Computed values

A freestanding sheet of 1T-SnSSe (2 monolayers) was studied in LDA (remark: doubtful), where its ionization potential equals 6.53 eV.

A freestanding sheet of AlB$_3$N$_4$ was studied in PBEsol, where its ionization potential equals 5.67 eV.

Within PBE0@PBE, the wurtzite BeO (10-10) surface (7.0 Å thick film) is found to have an ionization potential of 8.78 eV.

A freestanding sheet of beta-ZrNCl (1L) was studied in r2SCAN+D3(BJ), where its ionization potential equals 6.92 eV.

the rutile HfO$_2$ (001) surface (4.9 Å thick film) was studied in HSE06@PBE, where its ionization potential equals 6.02 eV.

Within r2SCAN+rVV10, the Na$_2$PdC$_2$ (11-20) surface [No. 164] (8.9 Å thick film) is found to have an ionization potential of 3.78 eV.

Within PBEsol, the ordered Cd$_{0.5}$Zn$_{0.5}$Te (11-20) surface [No. 160] (6.8 Å thick film) is found to have an ionization potential of 5.32 eV.

Within PBEsol, a freestanding sheet of Bi$_3$Sb$_3$Se$_3$TeS$_5$ (remark: doubtful) is found to have an ionization potential of 5.55 eV.

the ordered Hg$_{0.5}$Zn$_{0.5}$Se (11-20) surface [No. 160] (8.3 Å thick film) was studied in r²SCAN, where its ionization potential equals 5.82 eV.

Within PBEsol, a thin film exposing the (11-20) face of CaAl$_2$Si$_2$ (approximately 8 Å thick) is found to have an ionization potential of 3.92 eV.

A freestanding sheet of In$_5$GaTe$_3$Se$_3$ [No. 8] (1L) was studied in r2SCAN+D3(BJ), where its ionization potential equals 5.84 eV.

Within PBEsol, the BeZn$_2$S$_3$ (11-20) surface [No. 156] (3.7 Å thick film) is found to have an ionization potential of 6.38 eV.